Relaxed structures from a DFT study of Cr at the Σ5 (210)[001] symmetric tilt grain boundary in fcc Rh

They can include metastable forms and reference structures, such as a clean host or a free molecule. Learned potentials proposed many of the starting structures, and made any amorphous part.

A periodic cell (CrRh149, net moment 0.3 μB), relaxed in r2SCAN with the first 25 atoms held:
150
Lattice="9.5015 -4.2492 0 0 8.4984 0 0 0 26.248" pbc="T T T"
Rh 6.651 -1.635 1.146
Rh 0.95 2.614 1.146
Rh 4.751 2.614 1.146
Rh 8.551 2.614 1.146
Rh 2.85 6.863 1.146
Rh 8.551 -3.368 1.787
Rh 2.85 0.881 1.787
Rh 6.651 0.881 1.787
Rh 0.95 5.13 1.787
Rh 4.751 5.13 1.787
Rh 8.551 -3.421 24.378
Rh 2.85 0.828 24.378
Rh 6.651 0.828 24.378
Rh 0.95 5.077 24.378
Rh 4.751 5.077 24.378
Rh 6.651 -1.704 25.025
Rh 0.95 2.545 25.025
Rh 4.751 2.545 25.025
Rh 8.551 2.545 25.025
Rh 2.85 6.794 25.025
Rh 0.95 0.021 26.214
Rh 4.751 0.021 26.214
Rh 8.551 0.021 26.214
Rh 2.85 4.27 26.214
Rh 6.651 4.27 26.214
Rh 4.751 -0.818 2.693
Rh 8.55 -0.818 2.695
Rh 2.852 3.431 2.696
Rh 6.651 3.431 2.693
Rh 0.95 7.681 2.695
Rh 6.651 -2.542 3.577
Rh 0.95 1.712 3.582
Rh 4.75 1.708 3.577
Rh 8.551 1.709 3.58
Rh 2.851 5.959 3.58
Rh 2.849 0.026 4.381
Rh 6.652 0.022 4.383
Rh 0.95 4.277 4.372
Rh 4.749 4.272 4.382
Rh 8.552 4.275 4.381
Rh 4.749 -1.68 5.246
Rh 6.651 2.569 5.246
Rh 8.553 -1.682 5.253
Rh 2.847 2.568 5.253
Rh 0.949 6.816 5.251
Rh 0.95 0.877 6.134
Rh 4.758 0.868 6.118
Rh 8.55 0.868 6.132
Rh 2.852 5.118 6.132
Rh 6.644 5.117 6.118
Rh 2.849 -0.817 6.917
Rh 6.654 -0.819 6.917
Rh 0.95 3.427 6.942
Rh 4.747 3.43 6.916
Rh 8.552 3.433 6.917
Rh 8.565 -2.511 7.811
Rh 2.838 1.738 7.81
Rh 6.643 1.747 7.792
Rh 0.951 5.969 7.797
Rh 4.76 5.996 7.792
Rh 0.95 0.044 8.671
Rh 4.751 0.035 8.664
Rh 8.563 0.018 8.674
Rh 2.838 4.267 8.673
Rh 6.651 4.284 8.664
Rh 6.656 -1.651 9.461
Cr 0.95 2.603 9.459
Rh 4.746 2.598 9.46
Rh 8.553 2.598 9.46
Rh 2.849 6.847 9.46
Rh 8.563 -3.365 10.342
Rh 2.838 0.884 10.342
Rh 6.65 0.873 10.346
Rh 0.95 5.101 10.346
Rh 4.751 5.123 10.346
Rh 8.558 -0.831 11.241
Rh 2.844 3.418 11.24
Rh 4.759 -0.836 11.26
Rh 6.642 3.413 11.26
Rh 0.95 7.684 11.255
Rh 6.652 -2.55 11.897
Rh 0.95 1.701 11.882
Rh 4.749 1.7 11.897
Rh 8.552 1.699 11.895
Rh 2.85 5.949 11.895
Rh 2.853 -0.007 13.081
Rh 6.644 -0.008 13.101
Rh 0.951 4.229 13.071
Rh 4.76 4.241 13.1
Rh 8.55 4.242 13.081
Rh 6.651 -2.596 14.267
Rh 0.949 1.664 14.268
Rh 4.75 1.652 14.267
Rh 8.549 1.657 14.265
Rh 2.851 5.905 14.265
Rh 4.75 -0.869 14.906
Rh 8.55 -0.866 14.904
Rh 2.853 3.383 14.904
Rh 6.653 3.381 14.906
Rh 0.951 7.635 14.9
Rh 8.551 -3.417 15.812
Rh 2.849 0.832 15.812
Rh 6.651 0.83 15.814
Rh 0.95 5.082 15.81
Rh 4.75 5.079 15.814
Rh 6.651 -1.696 16.701
Rh 0.95 2.551 16.697
Rh 4.75 2.553 16.701
Rh 8.551 2.554 16.7
Rh 2.85 6.803 16.7
Rh 0.95 -0.015 17.497
Rh 4.751 -0.013 17.499
Rh 8.553 -0.014 17.497
Rh 2.85 4.236 17.497
Rh 6.651 4.236 17.499
Rh 8.552 -2.56 18.368
Rh 2.85 1.689 18.368
Rh 6.651 1.689 18.368
Rh 0.95 5.938 18.368
Rh 4.751 5.938 18.368
Rh 2.85 -0.866 19.249
Rh 6.651 -0.866 19.249
Rh 0.95 3.383 19.248
Rh 4.751 3.383 19.249
Rh 8.551 3.383 19.249
Rh 0.95 0.821 20.034
Rh 4.751 0.821 20.035
Rh 8.552 0.821 20.034
Rh 2.85 5.07 20.034
Rh 6.651 5.07 20.034
Rh 4.751 -1.732 20.919
Rh 8.552 -1.732 20.918
Rh 2.85 2.518 20.918
Rh 6.651 2.518 20.919
Rh 0.95 6.767 20.918
Rh 2.85 -0.03 21.788
Rh 6.651 -0.03 21.788
Rh 0.95 4.219 21.789
Rh 4.75 4.219 21.788
Rh 8.551 4.219 21.788
Rh 6.651 -2.596 22.583
Rh 0.951 1.653 22.583
Rh 4.751 1.653 22.584
Rh 8.552 1.653 22.583
Rh 2.851 5.902 22.583
Rh 4.751 -0.871 23.474
Rh 8.552 -0.871 23.473
Rh 2.851 3.378 23.473
Rh 6.651 3.378 23.473
Rh 0.95 7.627 23.473

A periodic cell (CrRh149, net moment 0.6 μB), relaxed in r2SCAN with the first 25 atoms held:
150
Lattice="9.5015 -4.2492 0 0 8.4984 0 0 0 26.248" pbc="T T T"
Rh 6.651 -1.635 1.146
Rh 0.95 2.614 1.146
Rh 4.751 2.614 1.146
Rh 8.551 2.614 1.146
Rh 2.85 6.863 1.146
Rh 8.551 -3.368 1.787
Rh 2.85 0.881 1.787
Rh 6.651 0.881 1.787
Rh 0.95 5.13 1.787
Rh 4.751 5.13 1.787
Rh 8.551 -3.421 24.378
Rh 2.85 0.828 24.378
Rh 6.651 0.828 24.378
Rh 0.95 5.077 24.378
Rh 4.751 5.077 24.378
Rh 6.651 -1.704 25.025
Rh 0.95 2.545 25.025
Rh 4.751 2.545 25.025
Rh 8.551 2.545 25.025
Rh 2.85 6.794 25.025
Rh 0.95 0.021 26.214
Rh 4.751 0.021 26.214
Rh 8.551 0.021 26.214
Rh 2.85 4.27 26.214
Rh 6.651 4.27 26.214
Rh 4.751 -0.818 2.692
Rh 8.551 -0.818 2.693
Rh 2.851 3.432 2.693
Rh 6.651 3.431 2.693
Rh 0.95 7.68 2.695
Rh 6.651 -2.539 3.577
Rh 0.95 1.71 3.578
Rh 4.751 1.71 3.577
Rh 8.551 1.71 3.578
Rh 2.85 5.959 3.578
Rh 2.85 0.026 4.377
Rh 6.65 0.026 4.377
Rh 0.95 4.274 4.377
Rh 4.751 4.275 4.377
Rh 8.551 4.276 4.378
Rh 4.75 -1.678 5.246
Rh 8.551 -1.678 5.247
Rh 2.85 2.571 5.247
Rh 6.65 2.571 5.246
Rh 0.95 6.819 5.248
Rh 0.95 0.877 6.127
Rh 4.751 0.876 6.124
Rh 8.55 0.876 6.126
Rh 2.852 5.125 6.126
Rh 6.651 5.125 6.124
Rh 2.851 -0.813 6.911
Rh 6.651 -0.813 6.911
Rh 0.95 3.438 6.914
Rh 4.75 3.436 6.911
Rh 8.551 3.437 6.912
Rh 8.553 -2.511 7.796
Rh 2.85 1.739 7.796
Rh 6.653 1.737 7.795
Rh 0.95 5.99 7.789
Rh 4.749 5.986 7.795
Rh 0.95 0.034 8.667
Rh 4.75 0.035 8.659
Rh 8.552 0.035 8.665
Rh 2.85 4.284 8.665
Rh 6.652 4.284 8.659
Rh 6.645 -1.652 9.452
Rh 0.95 2.606 9.467
Rh 4.757 2.597 9.452
Rh 8.551 2.6 9.46
Rh 2.85 6.85 9.46
Rh 6.652 0.87 10.347
Rh 4.75 5.12 10.348
Rh 8.551 -3.375 10.352
Rh 2.85 0.874 10.352
Rh 0.95 5.13 10.365
Rh 4.762 -0.819 11.249
Rh 6.64 3.43 11.249
Rh 8.56 -0.831 11.253
Rh 2.842 3.418 11.253
Rh 0.95 7.653 11.258
Rh 6.65 -2.543 11.899
Rh 0.95 1.698 11.9
Rh 4.753 1.706 11.899
Rh 8.539 1.706 11.901
Rh 2.863 5.955 11.9
Rh 2.858 -0.01 13.089
Rh 6.66 -0.009 13.088
Cr 0.951 4.237 13.085
Rh 4.744 4.24 13.088
Rh 8.545 4.241 13.089
Rh 6.649 -2.597 14.271
Rh 0.95 1.644 14.27
Rh 4.752 1.652 14.271
Rh 8.541 1.655 14.27
Rh 2.86 5.904 14.27
Rh 4.763 -0.863 14.916
Rh 8.561 -0.874 14.909
Rh 2.842 3.375 14.909
Rh 6.64 3.387 14.916
Rh 0.951 7.61 14.907
Rh 8.551 -3.422 15.813
Rh 2.85 0.827 15.814
Rh 6.652 0.823 15.817
Rh 0.95 5.084 15.803
Rh 4.749 5.072 15.818
Rh 6.645 -1.704 16.712
Rh 4.757 2.546 16.712
Rh 8.551 2.549 16.704
Rh 0.95 2.555 16.697
Rh 2.85 6.799 16.704
Rh 0.95 -0.017 17.499
Rh 4.751 -0.017 17.506
Rh 8.552 -0.017 17.5
Rh 2.85 4.232 17.5
Rh 6.652 4.232 17.506
Rh 8.552 -2.563 18.37
Rh 2.849 1.687 18.37
Rh 6.653 1.685 18.371
Rh 0.95 5.939 18.378
Rh 4.749 5.934 18.371
Rh 2.851 -0.867 19.253
Rh 6.651 -0.869 19.254
Rh 0.95 3.383 19.25
Rh 4.75 3.381 19.253
Rh 8.551 3.382 19.253
Rh 0.951 0.82 20.036
Rh 4.751 0.819 20.039
Rh 8.55 0.819 20.037
Rh 2.852 5.069 20.037
Rh 6.651 5.068 20.039
Rh 4.751 -1.733 20.922
Rh 8.552 -1.733 20.92
Rh 2.851 2.517 20.92
Rh 6.651 2.516 20.921
Rh 0.95 6.765 20.919
Rh 2.85 -0.031 21.79
Rh 6.651 -0.031 21.79
Rh 0.95 4.217 21.791
Rh 4.751 4.218 21.79
Rh 8.551 4.218 21.79
Rh 6.651 -2.597 22.585
Rh 0.951 1.652 22.584
Rh 4.751 1.652 22.586
Rh 8.552 1.652 22.585
Rh 2.851 5.901 22.585
Rh 4.751 -0.872 23.475
Rh 8.552 -0.872 23.475
Rh 2.851 3.378 23.475
Rh 6.652 3.377 23.474
Rh 0.95 7.626 23.473

A periodic cell (CrRh150, net moment 0.3 μB), relaxed in r2SCAN with the first 25 atoms held:
151
Lattice="9.5015 -4.2492 0 0 8.4984 0 0 0 26.248" pbc="T T T"
Rh 6.651 -1.635 1.146
Rh 0.95 2.614 1.146
Rh 4.751 2.614 1.146
Rh 8.551 2.614 1.146
Rh 2.85 6.863 1.146
Rh 8.551 -3.368 1.787
Rh 2.85 0.881 1.787
Rh 6.651 0.881 1.787
Rh 0.95 5.13 1.787
Rh 4.751 5.13 1.787
Rh 8.551 -3.421 24.378
Rh 2.85 0.828 24.378
Rh 6.651 0.828 24.378
Rh 0.95 5.077 24.378
Rh 4.751 5.077 24.378
Rh 6.651 -1.704 25.025
Rh 0.95 2.545 25.025
Rh 4.751 2.545 25.025
Rh 8.551 2.545 25.025
Rh 2.85 6.794 25.025
Rh 0.95 0.021 26.214
Rh 4.751 0.021 26.214
Rh 8.551 0.021 26.214
Rh 2.85 4.27 26.214
Rh 6.651 4.27 26.214
Rh 4.75 -0.817 2.682
Rh 8.551 -0.818 2.684
Rh 2.852 3.433 2.682
Rh 6.651 3.434 2.682
Rh 0.95 7.684 2.682
Rh 6.648 -2.542 3.568
Rh 0.952 1.708 3.568
Rh 4.751 1.71 3.564
Rh 8.551 1.71 3.561
Rh 2.849 5.959 3.565
Rh 2.852 0.027 4.367
Rh 6.649 0.025 4.359
Rh 0.951 4.274 4.359
Rh 4.748 4.276 4.367
Rh 8.55 4.277 4.366
Rh 4.748 -1.679 5.229
Rh 8.551 -1.679 5.23
Rh 2.852 2.57 5.229
Rh 6.649 2.575 5.226
Rh 0.951 6.825 5.226
Rh 0.95 0.877 6.108
Rh 4.755 0.877 6.099
Rh 8.552 0.889 6.069
Rh 2.847 5.127 6.099
Rh 6.652 5.126 6.108
Rh 2.849 -0.81 6.894
Rh 6.651 -0.81 6.886
Rh 0.95 3.439 6.885
Rh 4.752 3.439 6.894
Rh 8.551 3.437 6.893
Rh 8.552 -2.513 7.774
Rh 2.856 1.735 7.768
Rh 6.657 1.744 7.765
Rh 0.945 5.994 7.765
Rh 4.746 5.984 7.769
Rh 0.948 0.037 8.646
Rh 4.765 0.031 8.617
Rh 8.552 0.053 8.571
Rh 2.836 4.28 8.617
Rh 6.653 4.287 8.646
Rh 6.646 -1.649 9.416
Rh 0.955 2.6 9.416
Rh 4.756 2.595 9.438
Rh 8.551 2.604 9.445
Rh 2.845 6.845 9.438
Rh 8.551 -3.383 10.331
Rh 2.888 0.857 10.284
Rh 6.649 0.88 10.31
Rh 0.953 5.13 10.31
Rh 4.714 5.106 10.284
Rh 8.553 -0.763 11.098
Rh 4.732 -0.829 11.215
Rh 2.869 3.42 11.216
Rh 6.639 3.41 11.224
Rh 0.963 7.66 11.223
Rh 6.542 -2.56 11.873
Rh 1.06 1.69 11.873
Rh 4.749 1.702 11.897
Rh 8.552 1.719 11.9
Rh 2.853 5.952 11.897
Cr 8.55 -1.882 13.054
Rh 6.629 -0.062 13.083
Rh 2.851 -0.004 13.09
Rh 0.974 4.187 13.084
Rh 4.753 4.244 13.091
Rh 8.552 4.196 13.111
Rh 6.586 -2.637 14.307
Rh 1.016 1.612 14.307
Rh 4.75 1.625 14.277
Rh 8.551 1.633 14.272
Rh 2.85 5.874 14.277
Rh 4.737 -0.898 14.948
Rh 6.64 3.344 14.947
Rh 2.865 3.352 14.947
Rh 0.963 7.593 14.947
Rh 8.553 -0.849 15.07
Rh 8.552 -3.456 15.854
Rh 2.885 0.793 15.873
Rh 6.652 0.812 15.854
Rh 4.716 5.042 15.872
Rh 0.95 5.061 15.855
Rh 4.753 2.527 16.723
Rh 8.551 2.531 16.72
Rh 2.848 6.776 16.723
Rh 6.645 -1.719 16.752
Rh 0.955 2.53 16.752
Rh 0.952 -0.034 17.524
Rh 4.763 -0.038 17.546
Rh 2.839 4.212 17.546
Rh 6.65 4.215 17.524
Rh 8.552 -0.016 17.597
Rh 8.551 -2.58 18.399
Rh 2.854 1.667 18.398
Rh 6.655 1.676 18.401
Rh 0.946 5.925 18.402
Rh 4.747 5.917 18.398
Rh 2.851 -0.879 19.27
Rh 6.651 -0.877 19.28
Rh 0.951 3.372 19.28
Rh 4.75 3.37 19.27
Rh 8.551 3.368 19.272
Rh 0.951 0.808 20.057
Rh 4.755 0.809 20.064
Rh 8.552 0.82 20.096
Rh 2.847 5.058 20.064
Rh 6.651 5.057 20.057
Rh 4.749 -1.743 20.939
Rh 8.552 -1.742 20.94
Rh 2.853 2.506 20.939
Rh 6.649 2.511 20.941
Rh 0.953 6.761 20.941
Rh 2.853 -0.038 21.801
Rh 6.65 -0.039 21.809
Rh 0.951 4.21 21.809
Rh 4.748 4.211 21.801
Rh 8.551 4.213 21.801
Rh 6.649 -2.605 22.596
Rh 0.953 1.644 22.596
Rh 4.753 1.646 22.598
Rh 8.552 1.648 22.602
Rh 2.849 5.896 22.598
Rh 4.75 -0.874 23.485
Rh 8.552 -0.875 23.485
Rh 2.852 3.375 23.485
Rh 6.651 3.377 23.485
Rh 0.95 7.626 23.486

A periodic cell (CrRh149, net moment 0.4 μB), relaxed in r2SCAN with the first 25 atoms held:
150
Lattice="9.5015 -4.2492 0 0 8.4984 0 0 0 26.248" pbc="T T T"
Rh 6.651 -1.635 1.146
Rh 0.95 2.614 1.146
Rh 4.751 2.614 1.146
Rh 8.551 2.614 1.146
Rh 2.85 6.863 1.146
Rh 8.551 -3.368 1.787
Rh 2.85 0.881 1.787
Rh 6.651 0.881 1.787
Rh 0.95 5.13 1.787
Rh 4.751 5.13 1.787
Rh 8.551 -3.421 24.378
Rh 2.85 0.828 24.378
Rh 6.651 0.828 24.378
Rh 0.95 5.077 24.378
Rh 4.751 5.077 24.378
Rh 6.651 -1.704 25.025
Rh 0.95 2.545 25.025
Rh 4.751 2.545 25.025
Rh 8.551 2.545 25.025
Rh 2.85 6.794 25.025
Rh 0.95 0.021 26.214
Rh 4.751 0.021 26.214
Rh 8.551 0.021 26.214
Rh 2.85 4.27 26.214
Rh 6.651 4.27 26.214
Rh 4.751 -0.815 2.693
Rh 8.551 -0.815 2.693
Rh 2.851 3.434 2.693
Rh 6.651 3.433 2.694
Rh 0.95 7.682 2.694
Rh 6.651 -2.536 3.579
Rh 0.95 1.713 3.579
Rh 4.75 1.713 3.579
Rh 8.551 1.713 3.58
Rh 2.85 5.963 3.579
Rh 2.85 0.03 4.379
Rh 6.651 0.031 4.379
Rh 0.95 4.28 4.379
Rh 4.751 4.28 4.379
Rh 8.551 4.28 4.379
Rh 4.751 -1.672 5.248
Rh 8.551 -1.672 5.248
Rh 2.849 2.577 5.248
Rh 6.65 2.576 5.25
Rh 0.95 6.825 5.25
Rh 0.951 0.884 6.128
Rh 4.751 0.883 6.128
Rh 8.552 0.883 6.129
Rh 2.851 5.133 6.129
Rh 6.651 5.133 6.128
Rh 2.851 -0.804 6.913
Rh 6.652 -0.804 6.915
Rh 0.949 3.445 6.915
Rh 4.75 3.445 6.913
Rh 8.551 3.445 6.914
Rh 8.552 -2.501 7.797
Rh 2.851 1.748 7.797
Rh 6.652 1.748 7.799
Rh 0.95 5.998 7.799
Rh 4.751 5.997 7.797
Rh 0.95 0.047 8.666
Rh 4.752 0.047 8.667
Rh 8.552 0.047 8.672
Rh 2.849 4.296 8.666
Rh 6.652 4.296 8.666
Rh 6.651 -1.634 9.462
Rh 0.95 2.615 9.462
Rh 4.752 2.613 9.46
Rh 8.552 2.612 9.463
Rh 2.85 6.862 9.46
Rh 8.551 -3.36 10.35
Rh 2.849 0.886 10.351
Rh 6.651 0.887 10.358
Rh 0.95 5.137 10.358
Rh 4.752 5.135 10.351
Rh 4.755 -0.813 11.256
Rh 8.552 -0.808 11.277
Rh 2.847 3.437 11.255
Rh 6.651 3.435 11.26
Rh 0.951 7.684 11.26
Rh 6.653 -2.532 11.899
Rh 0.949 1.718 11.899
Rh 4.743 1.726 11.902
Rh 8.552 1.734 11.911
Rh 2.859 5.975 11.902
Rh 2.862 -0.019 13.079
Rh 6.643 -0.031 13.116
Rh 0.961 4.219 13.116
Rh 4.742 4.229 13.08
Rh 8.552 4.282 13.086
Rh 6.645 -2.603 14.273
Rh 0.955 1.646 14.273
Rh 4.752 1.633 14.272
Rh 8.551 1.609 14.274
Rh 2.848 5.882 14.273
Rh 4.75 -0.883 14.913
Cr 8.552 -0.879 14.856
Rh 2.852 3.366 14.913
Rh 6.656 3.368 14.899
Rh 0.947 7.617 14.899
Rh 8.551 -3.423 15.809
Rh 2.849 0.819 15.819
Rh 6.662 0.796 15.806
Rh 0.938 5.046 15.806
Rh 4.751 5.068 15.819
Rh 6.661 -1.708 16.699
Rh 0.94 2.541 16.699
Rh 4.747 2.544 16.702
Rh 8.551 2.522 16.694
Rh 2.854 6.794 16.702
Rh 0.948 -0.03 17.493
Rh 4.753 -0.03 17.5
Rh 8.552 -0.033 17.496
Rh 2.849 4.219 17.5
Rh 6.654 4.219 17.493
Rh 8.551 -2.571 18.365
Rh 2.856 1.673 18.377
Rh 6.651 1.671 18.366
Rh 0.949 5.921 18.366
Rh 4.744 5.923 18.377
Rh 6.653 -0.876 19.247
Rh 0.948 3.373 19.247
Rh 8.551 3.37 19.246
Rh 2.848 -0.877 19.251
Rh 4.753 3.372 19.251
Rh 0.95 0.812 20.032
Rh 4.752 0.811 20.033
Rh 8.552 0.816 20.05
Rh 2.849 5.06 20.033
Rh 6.652 5.062 20.032
Rh 4.751 -1.739 20.92
Rh 8.552 -1.737 20.918
Rh 2.85 2.511 20.92
Rh 6.65 2.512 20.919
Rh 0.951 6.761 20.919
Rh 2.851 -0.035 21.789
Rh 6.649 -0.035 21.789
Rh 0.952 4.214 21.789
Rh 4.75 4.214 21.789
Rh 8.551 4.215 21.786
Rh 6.651 -2.6 22.583
Rh 0.951 1.649 22.583
Rh 4.751 1.649 22.585
Rh 8.552 1.649 22.584
Rh 2.85 5.898 22.585
Rh 4.751 -0.873 23.474
Rh 8.552 -0.874 23.475
Rh 2.851 3.376 23.474
Rh 6.651 3.376 23.474
Rh 0.95 7.626 23.474

A periodic cell (CrRh149, net moment 0.3 μB), relaxed in r2SCAN with the first 25 atoms held:
150
Lattice="9.5015 -4.2492 0 0 8.4984 0 0 0 26.248" pbc="T T T"
Rh 6.651 -1.635 1.146
Rh 0.95 2.614 1.146
Rh 4.751 2.614 1.146
Rh 8.551 2.614 1.146
Rh 2.85 6.863 1.146
Rh 8.551 -3.368 1.787
Rh 2.85 0.881 1.787
Rh 6.651 0.881 1.787
Rh 0.95 5.13 1.787
Rh 4.751 5.13 1.787
Rh 8.551 -3.421 24.378
Rh 2.85 0.828 24.378
Rh 6.651 0.828 24.378
Rh 0.95 5.077 24.378
Rh 4.751 5.077 24.378
Rh 6.651 -1.704 25.025
Rh 0.95 2.545 25.025
Rh 4.751 2.545 25.025
Rh 8.551 2.545 25.025
Rh 2.85 6.794 25.025
Rh 0.95 0.021 26.214
Rh 4.751 0.021 26.214
Rh 8.551 0.021 26.214
Rh 2.85 4.27 26.214
Rh 6.651 4.27 26.214
Rh 4.751 -0.82 2.693
Rh 8.552 -0.821 2.692
Rh 2.851 3.43 2.693
Rh 6.651 3.43 2.693
Rh 0.95 7.679 2.693
Rh 6.651 -2.542 3.579
Rh 0.95 1.707 3.579
Rh 4.751 1.706 3.578
Rh 8.551 1.706 3.579
Rh 2.85 5.956 3.578
Rh 2.85 0.022 4.378
Rh 6.649 0.022 4.378
Rh 0.952 4.271 4.378
Rh 4.75 4.271 4.378
Rh 8.551 4.271 4.381
Rh 4.75 -1.685 5.247
Rh 8.551 -1.683 5.249
Rh 2.849 2.564 5.247
Rh 6.649 2.565 5.248
Rh 0.951 6.815 5.247
Rh 0.949 0.868 6.13
Rh 4.752 0.866 6.13
Rh 8.552 0.872 6.113
Rh 2.849 5.116 6.13
Rh 6.652 5.117 6.13
Rh 2.848 -0.824 6.913
Rh 6.653 -0.823 6.917
Rh 0.948 3.427 6.917
Rh 4.753 3.426 6.913
Rh 8.551 3.424 6.918
Rh 8.552 -2.52 7.8
Rh 2.857 1.724 7.789
Rh 6.652 1.722 7.8
Rh 0.95 5.972 7.8
Rh 4.745 5.973 7.789
Rh 0.948 0.02 8.671
Rh 4.752 0.02 8.665
Rh 8.552 0.017 8.669
Rh 2.849 4.27 8.665
Rh 6.653 4.269 8.671
Rh 6.661 -1.658 9.465
Rh 0.941 2.591 9.465
Rh 4.747 2.594 9.461
Rh 8.552 2.571 9.469
Rh 2.855 6.843 9.461
Rh 2.849 0.864 10.346
Rh 4.752 5.114 10.346
Rh 8.551 -3.378 10.355
Rh 6.662 0.843 10.36
Rh 0.938 5.092 10.36
Rh 4.75 -0.841 11.252
Cr 8.551 -0.839 11.304
Rh 2.851 3.408 11.252
Rh 6.654 3.41 11.263
Rh 0.947 7.66 11.263
Rh 6.649 -2.552 11.896
Rh 0.953 1.697 11.896
Rh 4.751 1.684 11.896
Rh 8.552 1.663 11.895
Rh 2.85 5.933 11.896
Rh 2.861 -0.024 13.097
Rh 6.643 -0.022 13.06
Rh 0.96 4.226 13.06
Rh 4.742 4.225 13.097
Rh 8.553 4.276 13.086
Rh 6.65 -2.582 14.27
Rh 0.95 1.667 14.27
Rh 4.743 1.675 14.268
Rh 8.551 1.679 14.261
Rh 2.857 5.924 14.268
Rh 4.756 -0.855 14.909
Rh 8.552 -0.852 14.887
Rh 2.847 3.394 14.909
Rh 6.653 3.393 14.904
Rh 0.95 7.642 14.904
Rh 8.551 -3.405 15.814
Rh 2.849 0.84 15.814
Rh 6.65 0.841 15.809
Rh 0.95 5.091 15.809
Rh 4.752 5.089 15.814
Rh 6.651 -1.684 16.702
Rh 0.95 2.565 16.702
Rh 4.751 2.564 16.705
Rh 8.551 2.563 16.702
Rh 2.85 6.813 16.705
Rh 0.95 -0.004 17.499
Rh 4.752 -0.004 17.499
Rh 8.552 -0.004 17.493
Rh 2.849 4.246 17.499
Rh 6.652 4.246 17.499
Rh 8.551 -2.552 18.369
Rh 2.85 1.697 18.369
Rh 6.651 1.697 18.367
Rh 0.95 5.947 18.367
Rh 4.75 5.946 18.369
Rh 6.651 -0.858 19.25
Rh 0.949 3.391 19.25
Rh 2.851 -0.858 19.252
Rh 4.75 3.391 19.252
Rh 8.551 3.391 19.251
Rh 0.951 0.828 20.035
Rh 4.751 0.828 20.035
Rh 8.552 0.827 20.033
Rh 2.851 5.077 20.035
Rh 6.651 5.077 20.035
Rh 4.751 -1.726 20.92
Rh 8.552 -1.726 20.919
Rh 2.85 2.523 20.92
Rh 6.651 2.522 20.918
Rh 0.95 6.772 20.918
Rh 2.85 -0.026 21.789
Rh 6.651 -0.026 21.788
Rh 0.95 4.223 21.788
Rh 4.751 4.223 21.788
Rh 8.551 4.223 21.788
Rh 6.651 -2.593 22.584
Rh 0.951 1.656 22.584
Rh 4.751 1.656 22.584
Rh 8.552 1.656 22.583
Rh 2.851 5.905 22.584
Rh 4.751 -0.869 23.474
Rh 8.552 -0.869 23.474
Rh 2.851 3.38 23.474
Rh 6.651 3.379 23.473
Rh 0.95 7.629 23.474
